Mn₇Fe₃ [#4] by r²SCAN (remark: the magnetic order is undecided) => largest local moment 3.82 μ_B, J_s 0.91 T, Fermi-level spin polarization magnitude 17 %
Ti4CoN2 [Cmcm] by r²SCAN => largest local moment 0.73 μ_B, J_s 0.00 T, Fermi-level spin polarization magnitude 0.00 %, energetic preference for ferromagnetism over the lowest-lying alternative ordering -5 meV per magnetic atom